First-principles data

1. Y-Ga-Al compound YGa₅Al (P4/mmm): r²SCAN average atomic basin volume of yttrium from Bader analysis 15.3 Å^3, average atomic basin volume of gallium from Bader analysis 21.3 Å^3, average atomic basin volume of aluminum from Bader analysis 12.5 Å^3
2. AuBi2Te (R-3m): r2SCAN+rVV10 average atomic basin volume of gold from Bader analysis 26.0 Å^3, average atomic basin volume of bismuth from Bader analysis 26.6 Å^3, average atomic basin volume of tellurium from Bader analysis 35.2 Å^3
3. Ba₂Sr(BO₃)₂ (R3̄m): r²SCAN average atomic basin volume of barium from Bader analysis 23.9 Å^3, average atomic basin volume of strontium from Bader analysis 16.8 Å^3, average atomic basin volume of boron from Bader analysis 1.7 Å^3, average atomic basin volume of oxygen from Bader analysis 16.2 Å^3
4. C19H15NO2 (P-1): r2SCAN+rVV10 average atomic basin volume of carbon from Bader analysis 10.6 Å^3, average atomic basin volume of hydrogen from Bader analysis 6.1 Å^3, average atomic basin volume of oxygen from Bader analysis 17.6 Å^3, average atomic basin volume of nitrogen from Bader analysis 10.7 Å^3